DFT results

## SrCuGe (#198), (001) slab, 12.9 Å film
mBEEF results
E<sub>vac</sub> − E<sub>F</sub>: 3.32 eV

## ZrWMoN2 (Cc), (010) surface, 10.4 Å film
r2SCAN+SOC results
E<sub>vac</sub> − E<sub>F</sub>: 3.26 eV

## Ni2CuIn (I4/mmm), (100) surface, 7.7 Å film
r2SCAN results
E<sub>vac</sub> − E<sub>F</sub>: 4.49 eV

## Co6Ga5Ge (Cmmm), (010) surface, 6.0 Å film
HSE06 results
remark: doubtful
E<sub>vac</sub> − E<sub>F</sub>: 4.21 eV